[r2SCAN+rVV10] Y5GaTe4 (No. 2): bulk modulus K = 63 GPa
[r2SCAN] ThPt3 (Pm-3m): bulk modulus K = 188 GPa
[r2SCAN+D4] LiBiO2(OH)2 (No. 15): bulk modulus K = 52 GPa
[r2SCAN] Ca15Ge8SiO32 (No. 1): bulk modulus K = 86 GPa
[r2SCAN+rVV10] NaCaSb (Pnma): bulk modulus K = 35 GPa
[r2SCAN+U] Ni8Co3Mn3O16 (No. 12): bulk modulus K = 177 GPa
[r2SCAN+rVV10] AgHgCdInSe4 (No. 82): bulk modulus K = 54 GPa
[r2SCAN+rVV10] CsSbTeSe (No. 160): bulk modulus K = 33 GPa
[r2SCAN+rVV10] RbPaSb2 (No. 166): bulk modulus K = 33 GPa
[r2SCAN+rVV10] Y2Si2O7 (YDS) (No. 12): bulk modulus K = 118 GPa; vs lab value: Y2Si2O7 (γ, P21/c): bulk modulus 112 GPa (ceramic)
[r2SCAN] Cs2BaSrSi2Te6 (No. 5): bulk modulus K = 17 GPa
[r2SCAN] KNb2O5 (No. 65): bulk modulus K = 194 GPa
[r2SCAN] YHf3TiRu5 (No. 160): bulk modulus K = 186 GPa
[r2SCAN] Mg7VO8 (No. 225): bulk modulus K = 170 GPa
[r2SCAN+rVV10] KLiO (No. 64): bulk modulus K = 42 GPa
[r2SCAN] NiCu2Al3 (No. 166): bulk modulus K = 140 GPa